Calculated properties

Formula; Case; Theory; Remark; Core-level Co 2p3/2 binding energy (from the Fermi level, calibrated to one measured line) [eV]
uncovered (0001) face of cobalt; "surface Co atom (bonded to 9 Co, and to Cl of the adsorbate; 0.1 Å above the adsorbate-free surface's top heavy atom) beside intact adsorbed SiMe3Cl, adsorption density 1.19 nm⁻²"; RPBE ΔSCF on r2SCAN+rVV10 geometries; "its lab check passed, but had no case like this; its calibration, in a metal, may not carry over; at best metastable, as a reacted form is lower; about the mean of a spin-split line"; 778.10